Computed values

Zr₃Ga₅(001) surface (space group Cmcm); r2SCAN meta-GGA; surface energy: 1.71 J/m^2
BaPdO₃(211) surface (space group Pm-3m); r2SCAN meta-GGA; surface energy: 0.97 J/m^2
Zr5GaSn3 (space group P63/mcm), (0001) surface; r2SCAN meta-GGA; surface energy: 1.70 J/m^2
LaYN₂(001) surface (space group P4/mmm); r2SCAN meta-GGA; surface energy: 0.75 J/m^2
Y₂N(10-17) surface (space group R-3m); r2SCAN meta-GGA; surface energy: 1.13 J/m^2
delta′-Ti2N (space group I41/amd), (100) surface; r2SCAN meta-GGA; surface energy: 2.04 J/m^2
BaSiS₃(11-1) surface (space group P2₁/c); r2SCAN+rVV10 (remark: perhaps lowered by a distortion); surface energy: 0.59 J/m^2
LiNi4Cd8 (space group I4/mmm), (001) surface, no spin; r2SCAN meta-GGA; surface energy: 1.04 J/m^2
tetragonal NaNbO₃(111) surface (space group P4/mbm); r2SCAN meta-GGA; surface energy: 1.05 J/m^2
ZrCuGeSi(111) surface (space group P4/nmm); r2SCAN meta-GGA; surface energy: 1.58 J/m^2
HfCuGeAs(112) surface (space group P4/nmm); r2SCAN meta-GGA; surface energy: 1.23 J/m^2
NaNi₄Zn₈(110) surface (space group I4/mmm), no spin; r2SCAN meta-GGA; surface energy: 1.34 J/m^2
Cd₂Ge₂As₃N(101) surface (space group C2); r2SCAN meta-GGA; surface energy: 0.61 J/m^2
ZrNiGa (space group P-62m), (10-11) surface, no spin; r2SCAN meta-GGA; surface energy: 2.00 J/m^2
Hf₆Zn₆N(110) surface (space group Fd-3m); r2SCAN meta-GGA; surface energy: 1.97 J/m^2
Sc₂Fe₃Si(10-13) surface (space group P6₃/mmc); r2SCAN meta-GGA; surface energy: 2.07 J/m^2